Computed values

Within optB88-vdW//rev-vdW-DF2, cyclo[CH2CH2CH2CH2CHCH] adsorbed on Al-terminated γ-TiAl(110) (remark: the same calculation in rev-vdW-DF2 missed its lab check on binding energies) is found to have a free energy of adsorption with harmonic vibrational contributions at 200 °C and 10 Pa of 0.54 eV, a free energy of adsorption with harmonic vibrational contributions at 300 °C and 10 Pa of 0.78 eV and a free energy of adsorption with harmonic vibrational contributions at 400 °C and 10 Pa of 1.01 eV.
Within RPBE//rev-vdW-DF2, MoI3/β-Mo2N(001) (mixed Mo/N termination) (remark: the same calculation in rev-vdW-DF2 missed its lab check on binding energies; some starts fell apart, so it may be short-lived) is found to have a free energy of adsorption with harmonic vibrational contributions at 200 °C and 10 Pa of -1.89 eV, a free energy of adsorption with harmonic vibrational contributions at 300 °C and 10 Pa of -1.60 eV and a free energy of adsorption with harmonic vibrational contributions at 400 °C and 10 Pa of -1.32 eV.
Within r2SCAN+rVV10//rev-vdW-DF2, CH3OH on the silicon-terminated (021) surface of C49-phase TiSi2 (lattice parameters a < c < b) (remark: the same calculation in rev-vdW-DF2 missed its lab check on binding energies) is found to have a free energy of adsorption with harmonic vibrational contributions at 200 °C and 10 Pa of 0.59 eV, a free energy of adsorption with harmonic vibrational contributions at 300 °C and 10 Pa of 0.82 eV and a free energy of adsorption with harmonic vibrational contributions at 400 °C and 10 Pa of 1.04 eV.
W(110) with adsorbed WOCl3 was studied in r2SCAN+rVV10//rev-vdW-DF2 (remark: the same calculation in rev-vdW-DF2 missed its lab check on binding energies), where its free energy of adsorption with harmonic vibrational contributions at 200 °C and 10 Pa equals -3.89 eV, its free energy of adsorption with harmonic vibrational contributions at 300 °C and 10 Pa equals -3.58 eV and its free energy of adsorption with harmonic vibrational contributions at 400 °C and 10 Pa equals -3.28 eV.
Within optB88-vdW//rev-vdW-DF2, CH3CH2CH3 on the Ni/Si-terminated (111) surface of NiSi (remark: the same calculation in rev-vdW-DF2 missed its lab check on binding energies) is found to have a free energy of adsorption with harmonic vibrational contributions at 200 °C and 10 Pa of 0.65 eV, a free energy of adsorption with harmonic vibrational contributions at 300 °C and 10 Pa of 0.86 eV and a free energy of adsorption with harmonic vibrational contributions at 400 °C and 10 Pa of 1.07 eV.
Within rev-vdW-DF2, adsorbed CH2CHCCH on Al-terminated Al3Ta(110) (remark: this method missed its lab check on binding energies) is found to have a free energy of adsorption with harmonic vibrational contributions at 200 °C and 10 Pa of -0.69 eV, a free energy of adsorption with harmonic vibrational contributions at 300 °C and 10 Pa of -0.38 eV and a free energy of adsorption with harmonic vibrational contributions at 400 °C and 10 Pa of -0.08 eV.
Within optB88-vdW//rev-vdW-DF2, adsorbed O2 on Si-terminated NbSi2(10-12) (remark: the same calculation in rev-vdW-DF2 missed its lab check on binding energies; some starts fell apart, so it may be short-lived) is found to have a free energy of adsorption with harmonic vibrational contributions at 200 °C and 10 Pa of -1.53 eV, a free energy of adsorption with harmonic vibrational contributions at 300 °C and 10 Pa of -1.29 eV and a free energy of adsorption with harmonic vibrational contributions at 400 °C and 10 Pa of -1.05 eV.
SiCl3N(C(CH3)(NCH(CH3)2))(CH(CH3)2) adsorbed on Co/Si-terminated CoSi2(110) was studied in optB88-vdW//rev-vdW-DF2 (remark: the same calculation in rev-vdW-DF2 missed its lab check on binding energies; a lower, chelated state may have been missed), where its free energy of adsorption with harmonic vibrational contributions at 200 °C and 10 Pa equals 0.70 eV, its free energy of adsorption with harmonic vibrational contributions at 300 °C and 10 Pa equals 0.99 eV and its free energy of adsorption with harmonic vibrational contributions at 400 °C and 10 Pa equals 1.28 eV.
Within RPBE//rev-vdW-DF2, Mo(321) with adsorbed CH2CCHCCH (remark: the same calculation in rev-vdW-DF2 missed its lab check on binding energies) is found to have a free energy of adsorption with harmonic vibrational contributions at 200 °C and 10 Pa of -2.98 eV, a free energy of adsorption with harmonic vibrational contributions at 300 °C and 10 Pa of -2.66 eV and a free energy of adsorption with harmonic vibrational contributions at 400 °C and 10 Pa of -2.34 eV.
Within optB88-vdW//rev-vdW-DF2, cyclo[C(CHCH3)CHCHCHCH](ads) on Rh(111) (remark: the same calculation in rev-vdW-DF2 missed its lab check on binding energies) is found to have a free energy of adsorption with harmonic vibrational contributions at 200 °C and 10 Pa of -2.03 eV, a free energy of adsorption with harmonic vibrational contributions at 300 °C and 10 Pa of -1.73 eV and a free energy of adsorption with harmonic vibrational contributions at 400 °C and 10 Pa of -1.42 eV.
Within r2SCAN+rVV10//rev-vdW-DF2, SiO adsorbed on Si-terminated tetragonal MoSi2(112) (remark: the same calculation in rev-vdW-DF2 missed its lab check on binding energies; the surface itself rearranges) is found to have a free energy of adsorption with harmonic vibrational contributions at 200 °C and 10 Pa of -1.58 eV, a free energy of adsorption with harmonic vibrational contributions at 300 °C and 10 Pa of -1.34 eV and a free energy of adsorption with harmonic vibrational contributions at 400 °C and 10 Pa of -1.09 eV.
AlH2(CH3) adsorbed on Al-terminated Al3Ti(110) was studied in rev-vdW-DF2 (remark: this method missed its lab check on binding energies), where its free energy of adsorption with harmonic vibrational contributions at 200 °C and 10 Pa equals -0.62 eV, its free energy of adsorption with harmonic vibrational contributions at 300 °C and 10 Pa equals -0.36 eV and its free energy of adsorption with harmonic vibrational contributions at 400 °C and 10 Pa equals -0.09 eV.
Within r2SCAN+rVV10//rev-vdW-DF2, Al(CH3CH(CH2)CH3)2(EtCp) adsorbed on Al/Ni-terminated NiAl(110) (remark: the same calculation in rev-vdW-DF2 missed its lab check on binding energies; some starts fell apart, so it may be short-lived) is found to have a free energy of adsorption with harmonic vibrational contributions at 200 °C and 10 Pa of 0.17 eV, a free energy of adsorption with harmonic vibrational contributions at 300 °C and 10 Pa of 0.48 eV and a free energy of adsorption with harmonic vibrational contributions at 400 °C and 10 Pa of 0.79 eV.
adsorbed CH3CH(CH3)CH(CH3)CH3 on Al-terminated RuAl(100) was studied in optB88-vdW//rev-vdW-DF2 (remark: the same calculation in rev-vdW-DF2 missed its lab check on binding energies), where its free energy of adsorption with harmonic vibrational contributions at 200 °C and 10 Pa equals 0.54 eV, its free energy of adsorption with harmonic vibrational contributions at 300 °C and 10 Pa equals 0.77 eV and its free energy of adsorption with harmonic vibrational contributions at 400 °C and 10 Pa equals 1.00 eV.
Within rev-vdW-DF2, NCCHO adsorbed on Cu(111) (remark: this method missed its lab check on binding energies) is found to have a free energy of adsorption with harmonic vibrational contributions at 200 °C and 10 Pa of 0.54 eV, a free energy of adsorption with harmonic vibrational contributions at 300 °C and 10 Pa of 0.80 eV and a free energy of adsorption with harmonic vibrational contributions at 400 °C and 10 Pa of 1.05 eV.
Ni(111) with adsorbed CH3C(O)NCH2 was studied in rev-vdW-DF2 (remark: this method missed its lab check on binding energies), where its free energy of adsorption with harmonic vibrational contributions at 200 °C and 10 Pa equals -0.71 eV, its free energy of adsorption with harmonic vibrational contributions at 300 °C and 10 Pa equals -0.41 eV and its free energy of adsorption with harmonic vibrational contributions at 400 °C and 10 Pa equals -0.12 eV.